First-principles data

Within DFT-HSE06, hexagonal gadolinium indate (remark: the magnetic order is undecided) is found to have a largest atomic moment of 6.89 μB, a magnetisation of 0.38 T and a lead of parallel spins over the best other order of -2 meV per magnetic atom.
Within DFT-r2SCAN, MgCoAl4 in Cmcm is found to have a largest atomic moment of 0.57 μB, a magnetisation of 0.00 T, a size of the spin polarisation at Fermi level of 0.00 % and a lead of parallel spins over the best other order of -5 meV per magnetic atom.